At the r²SCAN on HSE06 geometries level, B_C–As_Si in 4H-SiC in P6_3mc (4H polytype, charge +1, spin 1/2, on the quasi-cubic site of C and the quasi-cubic site of Si, about C1 symmetry, nucleus: C with 4 Si at 1.89 to 1.91 Å, 3.07 Å from the atom with the most spin, mean of 2 alike) (remark: probably depends on the cell's size; in a test radical the isotropic part was over 25% off the all-electron value) shows a ¹³C isotropic hyperfine parameter a_iso of 19.3 MHz and a dipolar part of the ¹³C hyperfine interaction, (A∥ − A_iso)/2 of 10.2 MHz.
At the RPBE on r²SCAN geometries level, Os on W's site in W2C in P-31m (remark: not checked against measurements) shows an Os impurity formation energy, referenced to bulk Os and bulk W of 1.10 eV.
At the LDA on r²SCAN+rVV10 geometries level, a free-standing (-111) film of 6 cation layers cut from monoclinic (P21/c) Hf0.5Zr0.5O2 (Hf and Zr in alternate planes, with 2 H2O taken up on each face, doped with 1 La for Hf and 1 interstitial H per 44 Å² cell, dopants in the outermost cation layer at the face with the higher vacuum level before doping) (remark: not checked against measurements; sensitive to the arrangement of H) shows a vacuum-level shift on doping at the face where the level was initially higher minus that at the face where it was initially lower of -0.20 eV.
According to r²SCAN, In migration by the vacancy mechanism in TiSi in Pnma (on Si's site, paired with a vacancy of Si, axes b < c < a, rich limits set by the pure elements or spontaneous vacancies, ignoring other compounds) (remark: this method missed its lab check; diffusion in real samples may be far faster) has a diffusion activation energy at the equilibrium vacancy concentration under Ti-rich conditions of 4.27 eV and a diffusion activation energy at the equilibrium vacancy concentration under Si-rich conditions of 5.88 eV.